First-principles data

Task: estimate the TM result for gold replacing copper (AuCu) in cubic CuIr₇ in Fm3̄m, no. 225 (1 in 4).
Answer: density of states within about 0.4 eV of the Fermi level 1.194 states/eV per atom

Task: estimate the r2SCAN meta-GGA result for the (112̄0) facet of hexagonal HfPo in P6₃/mmc, no. 194 (5.6 Å film).
Answer: density of states within about 0.4 eV of the Fermi level 0.639 states/eV per atom

Task: estimate the DFT (PBEsol) result for orthorhombic Cu₄Si₄Ti₃ in Immm, no. 71.
Answer: density of states within about 0.4 eV of the Fermi level 0.566 states/eV per atom

Task: estimate the DFT-LDA result for tetragonal AgAu₄Mg₂Zn in P4/mmm, no. 123.
Answer: density of states within about 0.4 eV of the Fermi level 0.277 states/eV per atom